{"compound": "monoclinic Ca4SnGeTe6", "space_group": "C2/m", "method": "DFT (r2SCAN)", "formation energy per atom [eV/atom]": -1.29}